First-principles data

CdAg₅Al₁₀ (Cm), two dopants in close proximity by r2SCAN => density of states within about 0.4 eV of the Fermi level 0.319 states/eV per atom
Sc₁₀Sn₃Sb₃ (P31m), aluminum replacing antimony, sublattice concentration 1/9 by r2SCAN+D3(BJ) => density of states within about 0.4 eV of the Fermi level 0.721 states/eV per atom
NiAg₂Zn₅ (I4/mmm), (1 0 0) facet, 6.0 Å thick by r2SCAN => work function 4.58 eV
CaBi2SnO6 (R3), neutral He interstitial, 40-atom cell, from the pure elements by TPSS (remark: doubtful: it includes the strain energy of another functional's geometry) => formation energy 0.82 eV